Simulation summary

[WC] BaMo2O4 (I41/amd), on the lattice of CaMo2O4: largest spin moment on one atom = 1.343 μB
[PBEsol+U+SOC] hexagonal GdHBr2 (P63/mmc, no. 194), on the lattice of ErHBr2: largest spin moment on one atom = 6.833 μB, largest orbital moment on one atom, in size = 0.007 μB
[r2SCAN] rhombohedral LiFeF6 (R-3, no. 148), +3.6% shear strain between [0001] and [11-20]: largest spin moment on one atom = 2.386 μB, energy relative to the unstrained cell = 1.117 meV/atom, shear stress = 0.882 GPa
[optB88-vdW] rhombohedral BaReF6 (R-3, no. 148): largest spin moment on one atom = 2.489 μB